First-principles data

| crystal | system | functional | remark | quadrupole coupling C_Q of ¹⁷O [MHz] | field-gradient asymmetry η |
|---|---|---|---|---|---|
| reduced-density amorphous InGaZnO$_4$ (ρ = 4.75 g cm⁻³) | O atom (bonded to 1 In and 2 Zn; 2.62 Å from the defect) at interstitial H (charge -1; as a hydroxyl; nearest metals Ga at 2.5 Å, Zn at 2.5 Å, Ga at 2.9 Å, Zn at 2.9 Å and Zn at 3.2 Å) | DFT (r2SCAN) | such values missed their lab check; a learned potential made the glass; metals trap two of the electrons, and in HSE06 such forms are almost never as stable as charge +1; includes a lasting rearrangement of the glass | -4.16 | 0.64 |